Calculated properties

According to DFT-r2SCAN, B trapped at a vacancy of Si in niobium disilicide (NbSi₂) [P6₂22] (B adjacent to 7 Si and 5 Nb) (remark: not checked against measurements) has an interstitial B–vacancy binding energy without zero-point correction (positive = attractive) of 1.71 eV and an Eb of interstitial B to the vacancy (with ZPE, Eb > 0 for attraction) of 1.77 eV.
At the DFT-r2SCAN level, B trapped at a vacancy in zirconium (Zr) [P6₃/mmc] (B at a site neighboring 6 Zr) (remark: not checked against measurements; a site further from the vacancy may bind it more) shows an interstitial B–vacancy binding energy without zero-point correction (positive = attractive) of -0.03 eV and an Eb of interstitial B to the vacancy (with ZPE, Eb > 0 for attraction) of -0.03 eV.
According to RPBE on rescaled r2SCAN geometries, B trapped at a vacancy of Mo in MoN [Pnma] (B next to 3 N) (remark: not checked against measurements) has an interstitial B–vacancy binding energy without zero-point correction (positive = attractive) of 2.34 eV and a vacancy trap binding energy for the boron interstitial (attraction positive, r2SCAN ZPVE included) of 2.31 eV.
According to PBEsol on rescaled r2SCAN geometries, B trapped at a vacancy of Ti in pentatitanium trisilicide (Ti₅Si₃) [P6₃/mcm] (most stable of the inequivalent Ti sites, B surrounded by 1 Si + 8 Ti, one Si moved off its site to an Ti site) (remark: not checked against measurements; a site further from the vacancy may bind it more) has an interstitial B–vacancy binding energy without zero-point correction (positive = attractive) of -0.74 eV and a vacancy trap binding energy for the boron interstitial (attraction positive, r2SCAN ZPVE included) of -0.71 eV.